DFT results

r2SCAN+rVV10 predicts that I4/m Ti4O5(100) on R-3m SmSI(0001) (remark: this method failed a lab check: work of separation) has a work of separation of 0.46 J/m².
DFT-r2SCAN gives ErBi on c-BN(110) an interface energy of 2.81 J/m².
r2SCAN with hybrid band edges predicts that a La0.7Ta0.3O1.8/4H-SiC gate stack (remark: a learned potential made the glass) has a hole barrier of 2.105 eV.
r2SCAN+rVV10 gives P4/mmm PdHg(101) on P21/m V2O5(001) a shortest distance across of 2.10 Å and an interface dipole of -2.58 eV.
DFT-r2SCAN gives germanium replacing silicon at the interface between NiSi(001) and Si(001) (1.12 × 10¹⁴ atoms per square centimeter) (remark: an idealized interface; this method failed its lab check) an electron barrier of 0.66 eV and a hole barrier of 0.12 eV.
HSE06 + spin-orbit coupling predicts that In0.625Al0.375As/InAs0.25P0.75 on In0.625Al0.375As(001) has an electron barrier from the first layer into the second of -0.161 eV, a hole barrier from the first layer into the second of 0.111 eV, a calculated first layer's gap of 1.133 eV and a calculated second layer's gap of 1.083 eV.
DFT-r2SCAN gives Ru2Si on top of Si(110) an interface energy of -0.16 J/m².
r2SCAN+rVV10 gives ZrSi2(021) (Cmcm) on a BaCu2Se2(101) (Pnma) substrate a shortest distance across of 2.27 Å and an interface dipole of 0.61 eV.
r2SCAN+rVV10 gives KI(100) (Fm-3m) on a WO3(001) (P4/nmm) substrate a work of separation of 0.23 J/m², a shortest distance across of 2.76 Å and an interface dipole of -0.91 eV.
r2SCAN+rVV10 with HSE06 band edges predicts that Pmn21 TaIrTe4(001) on P4mm BaTiO3(100) (remark: this method failed a lab check: a barrier's change between two metals on one substrate) has an electron barrier of 0.77 eV and a hole barrier of 2.51 eV.
r2SCAN with HSE06 band edges predicts that crystalline WZrN2 on top of ZrO2, with 4.5 O/nm² at the interface (remark: a learned potential made the glass; doubtful) has a hole barrier of 3.744 eV.
r2SCAN+rVV10 predicts that Cu(001) deposited on Ta2Si(101) (CuAl2 structure) has a work of separation of 3.90 J/m², a work of adhesion (at most twice the metal's surface energy) of 3.90 J/m², a contact angle of 21 degrees and a spacing of 1.75 Å.
r2SCAN with hybrid band edges gives a Ga0.9Ta0.1O1.6/4H-SiC gate stack (remark: a learned potential made the glass) a hole barrier of 2.641 eV.
r2SCAN+rVV10 with HSE06 band edges gives a NbB2(10-11) (P6/mmm) contact on AgGaTe2(110) (I-42d) (remark: this method failed a lab check: a barrier's change between two metals on one substrate) an electron barrier of 0.22 eV and a hole barrier of 0.84 eV.
r2SCAN with HSE06 band edges gives Nb3Ga on 3C-SiC(001) (remark: this method failed its lab check) an electron barrier of 0.60 eV and a hole barrier of 1.63 eV.
r2SCAN+rVV10 with HSE06 band edges gives a Cu(100) (Fm-3m) contact on La3TaO7(100) (Cmcm) (remark: this method failed a lab check: a barrier's change between two metals on one substrate) an electron barrier of 2.86 eV and a hole barrier of 2.07 eV.